First-principles data

Within ωB97M-V//ωB97X-D3(BJ), the gas-phase dissociative ionization e⁻ + Hf(OMe)4(SMe2) → Hf(OMe)4⁺ + Me2S + 2 e⁻ (remark: not checked against measurements) is found to have a thermochemical threshold E_th(0 K) of 9.54 eV. the gas-phase ion-pair formation e⁻ + Te(OiPr)2 → Te(OiPr)⁻ + OiPr⁺ (rearranged) + e⁻ was studied in B2GP-PLYP-D3(BJ)//ωB97X-D3(BJ) (remark: not checked against measurements), where its thermochemical threshold E_th(0 K) equals 6.27 eV. Within PBE0-D3(BJ)//ωB97X-D3(BJ), the gas-phase dissociative electron attachment e⁻ + SbMe2(NHtBu) → SbMe2 + NHtBu⁻ (remark: not checked against measurements) is found to have a thermochemical threshold E_th(0 K) of 1.84 eV. the gas-phase dissociative ionization e⁻ + Hf(SiCl3)(NMe2)3 → Hf(SiCl3)(NMe2)2⁺ (rearranged) + NMe2 + 2 e⁻ was studied in r2SCAN-D4//ωB97X-D3(BJ) (remark: not checked against measurements), where its thermochemical threshold E_th(0 K) equals 9.29 eV. the gas-phase dissociative ionization e⁻ + GeCl3(NMe2) → GeCl3 + NMe2⁺ (rearranged) + 2 e⁻ was studied in PBE0-D3(BJ)//ωB97X-D3(BJ) (remark: not checked against measurements), where its thermochemical threshold E_th(0 K) equals 8.79 eV. the formation of [SnH₃]⁻ together with rearranged [NiPr₂]⁺ by electron impact on SnH₃(NiPr₂)(g) was studied in r2SCAN-D4//ωB97X-D3(BJ) (remark: not checked against measurements), where its thermochemical threshold E_th(0 K) equals 5.09 eV. Within ωB97M-V//ωB97X-D3(BJ), the gas-phase dissociative ionization e⁻ + ScEt2(NH2) → ScEt2⁺ (rearranged) + NH2 + 2 e⁻ (remark: not checked against measurements) is found to have a thermochemical threshold E_th(0 K) of 9.71 eV. the dissociative attachment of a free electron to GaCl₂(NiPr₂) (gas phase, products GaCl(NiPr₂)⁻ and Cl) was studied in ωB97M-V//ωB97X-D3(BJ) (remark: not checked against measurements), where its thermochemical threshold E_th(0 K) equals 2.05 eV. Within B2GP-PLYP-D3(BJ)//ωB97X-D3(BJ), the gas-phase dissociative ionization e⁻ + BMe2(tBu) → BMe2⁺ + tBu + 2 e⁻ (remark: not checked against measurements) is found to have a thermochemical threshold E_th(0 K) of 9.88 eV. the gas-phase ion-pair formation e⁻ + AlMe3(thf) → AlMe2(thf)⁺ + CH3⁻ + e⁻ (thf: tetrahydrofuran) was studied in CCSD(T)//ωB97X-D3(BJ) (remark: not checked against measurements), where its thermochemical threshold E_th(0 K) equals 8.12 eV. the gas-phase dissociative ionization e⁻ + SbMe2(NHtBu) → SbMe(NHtBu)⁺ + CH3 + 2 e⁻ was studied in B2GP-PLYP-D3(BJ)//ωB97X-D3(BJ) (remark: not checked against measurements), where its thermochemical threshold E_th(0 K) equals 8.63 eV. Within r2SCAN-D4//ωB97X-D3(BJ), the gas-phase dissociative ionization e⁻ + Te(NEt2)(OH) → Te(NEt2) + OH⁺ + 2 e⁻ (remark: not checked against measurements) is found to have a thermochemical threshold E_th(0 K) of 15.58 eV. Within ωB97M-V//ωB97X-D3(BJ), the gas-phase dissociative electron attachment e⁻ + SiF3(hmds) → SiF2(hmds) + F⁻ (hmds: bis(trimethylsilyl)amido) (remark: not checked against measurements) is found to have a thermochemical threshold E_th(0 K) of 3.75 eV. the gas-phase dissociative ionization e⁻ + Pt(CO)2(NMe3) → Pt(CO)(NMe3) + CO⁺ + 2 e⁻ was studied in r2SCAN-D4//ωB97X-D3(BJ) (remark: not checked against measurements), where its thermochemical threshold E_th(0 K) equals 14.77 eV. Within ωB97M-V//ωB97X-D3(BJ), the gas-phase ion-pair formation e⁻ + Sb(NCO)3 → Sb(NCO)2⁺ + NCO⁻ + e⁻ (remark: not checked against measurements) is found to have a thermochemical threshold E_th(0 K) of 7.87 eV. the gas-phase ion-pair formation e⁻ + BCl(NMe2)2 → BCl(NMe2)⁻ + NMe2⁺ (rearranged) + e⁻ was studied in CCSD(T)//ωB97X-D3(BJ) (remark: not checked against measurements), where its thermochemical threshold E_th(0 K) equals 9.91 eV. the gas-phase dissociative electron attachment e⁻ + Cr(C2H4)(CO)4 → Cr(CO)4⁻ + C2H4 was studied in PBE0-D3(BJ)//ωB97X-D3(BJ) (remark: not checked against measurements), where its thermochemical threshold E_th(0 K) equals -0.33 eV. Within CCSD(T)//ωB97X-D3(BJ), the gas-phase dissociative electron attachment e⁻ + AuCl(PMe3) → Au(PMe3)⁻ (as loosely held pieces) + Cl (remark: not checked against measurements) is found to have a thermochemical threshold E_th(0 K) of 3.28 eV. the reaction Mn(CF₃)(CO)₄(g) + e⁻ → Mn(CF₃)(CO)₃⁻(g) + CO⁺(g) + e⁻ was studied in r2SCAN-D4//ωB97X-D3(BJ) (remark: not checked against measurements; the double hybrid and the other functionals disagree), where its thermochemical threshold E_th(0 K) equals 13.06 eV. the gas-phase dissociative ionization e⁻ + WCl5(NMe3) → WCl4(NMe3)⁺ + Cl + 2 e⁻ was studied in r2SCAN-D4//ωB97X-D3(BJ) (remark: not checked against measurements), where its thermochemical threshold E_th(0 K) equals 9.93 eV. Within PBE0-D3(BJ)//ωB97X-D3(BJ), the gas-phase dissociative ionization e⁻ + Mo(CO)4(py) → Mo(CO)3(py) + CO⁺ + 2 e⁻ (py: pyridine) (remark: not checked against measurements) is found to have a thermochemical threshold E_th(0 K) of 15.62 eV. Within CCSD(T)//ωB97X-D3(BJ), the gas-phase ion-pair formation e⁻ + ScCl3(NCMe) → ScCl2(NCMe)⁺ + Cl⁻ + e⁻ (NCMe: acetonitrile) (remark: not checked against measurements) is found to have a thermochemical threshold E_th(0 K) of 7.62 eV. Within CCSD(T)//ωB97X-D3(BJ), the gas-phase dissociative ionization e⁻ + SiCl3(StBu) → SiCl2(StBu) + Cl⁺ + 2 e⁻ (remark: not checked against measurements) is found to have a thermochemical threshold E_th(0 K) of 17.52 eV. the gas-phase dissociative ionization e⁻ + NbF5(NCMe) → NbF5 + MeCN⁺ + 2 e⁻ (NCMe: acetonitrile) was studied in PBE0-D3(BJ)//ωB97X-D3(BJ) (remark: not checked against measurements), where its thermochemical threshold E_th(0 K) equals 12.60 eV.